DFT results

At the rev-vdW-DF2 level, solid In2(C8H5F3NO)2(OtBu)4 (C8H5F3NO has SMILES [O-]C(=Cc1ccccn1)C(F)(F)F) (molecular crystal, space group P21/c, 4 formula units per primitive cell, hypothetical packing copied from the Al analogue) shows a d_avg(In–O) of 2.125 angstrom, a d_avg(In–N) of 2.284 angstrom, a smallest intermolecular C–H separation of 2.56 angstrom, a shortest intermolecular C···C distance of 3.28 angstrom and a shortest intermolecular H···H distance of 2.17 angstrom.